At the HSE06 with spin–orbit coupling level, conduction electrons in TlBSe₃ [Cc] shows a max. power factor/τ (Seebeck magnitude ≥ 100 μV/K, T = 300 K) of 5.3 ×10¹⁰ W/(m K² s).
According to r²SCAN+rVV10, K2PtCl6-type ZrRb₂Cl₆ has an average self-force constant of Rb of 19 N/m, an average self-force constant of Zr of 249 N/m and an average self-force constant of Cl of 73 N/m.
At the DFT (r2SCAN) level, Au₂YSi₂ [I4/mmm] shows an average self-force constant of Y of 71 N/m, an average self-force constant of Au of 88 N/m and an average self-force constant of Si of 152 N/m.
According to HSE06 with spin–orbit coupling, holes in BaZn2Sb2 [Pnma] has a maximum power factor per unit relaxation time (PF/τ) at 300 K of 3.2 ×10¹⁰ W/(m K² s), a maximum power factor per unit relaxation time (PF/τ) at 600 K of 10 ×10¹⁰ W/(m K² s) and a maximum power factor per unit relaxation time (PF/τ) at 900 K of 19 ×10¹⁰ W/(m K² s).
At the DFT (r2SCAN) level, Y2InSbO7 [Imma] shows an electron Fröhlich coupling constant of 1.91, an electron polaron binding energy Ep of 117 meV, an effective mass of the electron polaron of 0.55 mₑ, a Fröhlich polaron coupling constant for holes of 3.63, a polaron binding energy Ep (holes) of 229 meV and a hole polaron effective mass of 3.6 mₑ.
According to r²SCAN+rVV10 and r²SCAN, AlCuBr₄ [P4̄2c] (remark: signs depend on the cell's orientation) has an e14 of 0.09 C/m2 and an e36 of 0.10 C/m2.
According to DFT (r2SCAN), AgIn(BF4)2 [P-3] (remark: has imaginary modes) has a minimum phonon frequency (negative if imaginary) of -25 1/cm, a highest lattice vibrational frequency of 1124 1/cm and a highest zone-centre LO frequency of 1123 1/cm.
At the HSE06 with spin–orbit coupling level, electrons in AlVO4 [C2/m] shows a Seebeck coefficient S at T = 600 K and doping concentration 1e+18 cm⁻³ of -863 uV/K, a Seebeck coefficient S at T = 600 K and doping concentration 1e+19 cm⁻³ of -664 uV/K, a Seebeck coefficient S at T = 600 K and doping concentration 1e+20 cm⁻³ of -466 uV/K and a Seebeck coefficient S at T = 600 K and doping concentration 1e+21 cm⁻³ of -267 uV/K.